Compound; Space group; Method; Electronic mean free path ℓ at T = 300 K calculated with r²SCAN [nm]
Rh4ZnSi2; P4/mmm; phonons alone in r2SCAN, at 300 K; 23.5
Pd4ZnAl3; R3; phonons alone in r2SCAN, at 300 K; 8.2
YAu; Cmcm; phonons alone in r2SCAN, at 300 K; 6.0
Ho2MgGe2; P4/mbm; phonons alone in r2SCAN, at 300 K; 10.7
Ni3PdSi4; P21/m; phonons alone in r2SCAN, at 300 K; 10.1
Hf5Ga2C3; R-3m; phonons alone in r2SCAN, at 300 K; 10.5
TbNi3CuB; P6/mmm; phonons alone in r2SCAN, at 300 K; 8.4
Hf3AlC2 MAX phase; P63/mmc; phonons alone in r2SCAN, at 300 K; 11.8
BaMg2Pb2; P4/nmm; phonons alone in r2SCAN, at 300 K; 13.4
IrCuAl2; Cmme; phonons alone in r2SCAN, at 300 K; 58.7
Mg3Pt2Hg; P4/mmm; phonons alone in r2SCAN, at 300 K; 21.4
ScPdGe; P-62m; phonons alone in r2SCAN, at 300 K; 3.3